Crystal  Symmetry  Case  observed  Functional  Remark  Result
WS3 (tungsten trisulfide)  P-42_1m  at 0.5 GPa  -  PBE+D3(BJ)  -  harmonic average of the effective mass of holes over crystal directions 0.842 m_0
SrZrN2 (strontium zirconium nitride)  P4/nmm  at 20 GPa  -  revTPSS  -  harmonic average of the effective mass of holes over crystal directions 0.435 m_0
ScNbO4  P-4m2  at 2 GPa  -  DFT-LDA  -  harmonic average of the effective mass of holes over crystal directions 1.327 m_0
Cs2LiScCl6 (cesium lithium scandium chloride)  R-3m  -  -  mBJ  -  harmonic average of the effective mass of holes over crystal directions 2.286 m_0
InGaO3  R32  -  -  PBE+D3(BJ)  doubtful  harmonic average of the effective mass of holes over crystal directions 2.170 m_0
edgarbaileyite (Hg6Si2O7)  -  -  -  DFT (PBE)  -  harmonic average of the effective mass of holes over crystal directions 0.674 m_0
Mg3CdZn2O6 (magnesium cadmium zinc oxide)  Cm  [010] axis strained by +3%, remaining dimensions unchanged  -  DFT (PBEsol)  doubtful: the differences between the cells may be largely numerical noise or rounding  harmonic average of the effective mass of holes over crystal directions 0.918 m_0
Ti3SnO8 (titanium tin oxide)  C2/m  (001)-plane biaxial strain: -1.2%  -  DFT (PBE)  -  harmonic average of the effective mass of holes over crystal directions 2.654 m_0
wurtzite aluminum nitride  -  -  -  PBE+D3(BJ)  -  harmonic average of the effective mass of holes over crystal directions 0.652 m_0
anhydrite (calcium sulfate)  Cmcm  -  -  r2SCAN meta-GGA  doubtful  harmonic average of the effective mass of holes over crystal directions 3.593 m_0
NaZnF3 (sodium zinc fluoride)  Pnma  -  -  r2SCAN meta-GGA  doubtful  harmonic average of the effective mass of holes over crystal directions 1.613 m_0
Sn2Pt2S7Se  P3m1  -  -  GLLB-SC  -  harmonic average of the effective mass of holes over crystal directions 1.096 m_0
KCNTe  Pbcm  -  -  vdW-DF  -  harmonic average of the effective mass of holes over crystal directions 1.797 m_0; Hill-averaged shear modulus G_H 5.57 GPa; aggregate Young's modulus Y (VRH) 14.71 GPa; VRH Poisson's ratio 0.321; longitudinal sound velocity v_l (polycrystalline) 2.724 km/s
HfSSe  -  sheet  -  DFT (PBEsol)  -  harmonic average of the effective mass of holes over crystal directions 0.195 m_0
Ba2OI2  Ibam  -  -  DFT (PBE)  doubtful  harmonic average of the effective mass of holes over crystal directions 1.016 m_0
AlGaB2N4  Amm2  +2% uniaxial strain parallel to [001]  -  DFT (PBEsol)  -  harmonic average of the effective mass of holes over crystal directions 0.620 m_0; E(ε) − E(0) 4.179 meV per atom; uniaxial tensile stress (negative in compression) 8.428 GPa
WMoS3Se  P3m1  -1.2% biaxial strain in the (0001) plane  -  GFN1-xTB (tight binding)  doubtful: it relaxed to a cell whose proportions differ from the given one's by over 8%  harmonic average of the effective mass of holes over crystal directions 0.750 m_0; E(ε) − E(0) 3.308 meV per atom; mean in-plane normal stress in the tension-positive convention -2.548 GPa
InGaN2 (indium gallium nitride)  P3m1  (11-20)-plane biaxial strain: -3%  -  revPBE+D3(BJ)  -  harmonic average of the effective mass of holes over crystal directions 0.165 m_0
LiSbTi2S6  R3  [0001] axis strained by +1.5%, remaining dimensions unchanged  -  DFT (PBE)  doubtful  harmonic average of the effective mass of holes over crystal directions 1.940 m_0
HfSi2O6  C222  (100)-plane biaxial strain: -0.8%  -  DFT (PBEsol)  doubtful  harmonic average of the effective mass of holes over crystal directions 2.286 m_0
As (arsenic)  -  two-dimensional structure, +2% in-plane uniaxial strain perpendicular to the shortest lattice vector  -  DFT (PBEsol)  -  harmonic average of the effective mass of holes over crystal directions 0.059 m_0; E(ε) − E(0) 0.520 meV per atom; 2D uniaxial stress σ (positive in tension) 0.220 N/m
Pb2ZrTiO6  P4/mmm  -  -  DFT (PBE)  doubtful  harmonic average of the effective mass of holes over crystal directions 0.470 m_0
Zn2Hg2S3Se  Pmm2  -0.8% uniaxial strain along [100]  -  DFT (PBE)  doubtful: the gap is so narrow that the bands may be inverted  harmonic average of the effective mass of holes over crystal directions 0.104 m_0
GaAl2As3  P3m1  +0.8% uniaxial strain along [1-100]  -  MS2  -  harmonic average of the effective mass of holes over crystal directions 0.225 m_0; E(ε) − E(0) 0.536 meV per atom; uniaxial tensile stress (negative in compression) 0.939 GPa
Sn3SiO8  Cmmm  (100)-plane biaxial strain: +2%  -  PBE+D3(BJ)  -  harmonic average of the effective mass of holes over crystal directions 1.804 m_0; E(ε) − E(0) 13.04 meV per atom; mean in-plane normal stress in the tension-positive convention 8.707 GPa
rhombohedral barium titanate  R3m  (0001)-plane biaxial strain: -1.5%  -  GLLB-SC  doubtful: the result may have an error that comes from the set-up or the analysis  harmonic average of the effective mass of holes over crystal directions 1.255 m_0
cubic lanthanum aluminate  -  +1% uniaxial strain parallel to [110]  -  SCAN  -  harmonic average of the effective mass of holes over crystal directions 0.916 m_0
orthorhombic tridymite (silica)  C222_1  -0.5% uniaxial strain parallel to [100]  -  DFT (PBEsol)  doubtful  harmonic average of the effective mass of holes over crystal directions 2.388 m_0
CsAu3O2 (cesium gold oxide)  P-3m1  (10-10)-plane biaxial strain: -2.25%, cell clamped out of plane  -  vdW-DF-cx  doubtful: it relaxed to a cell whose proportions differ from the given one's by over 8%  harmonic average of the effective mass of holes over crystal directions 0.418 m_0; E(ε) − E(0) 4.641 meV per atom; mean in-plane normal stress in the tension-positive convention -1.589 GPa
GeSi11  Pmm2  +3% uniaxial strain parallel to [010]  -  GFN1-xTB (tight binding)  -  harmonic average of the effective mass of holes over crystal directions 0.303 m_0; E(ε) − E(0) 7.116 meV per atom; uniaxial tensile stress (negative in compression) 3.366 GPa
4H-SiC  P63mc  -  hole mass 1 m_e (4H, 300 K)  WC  -  harmonic average of the effective mass of holes over crystal directions 0.614 m_0
CsLaAu4O8 (cesium lanthanum gold oxide)  I-4  -  -  DFT (PBEsol)  doubtful  harmonic average of the effective mass of holes over crystal directions 4.427 m_0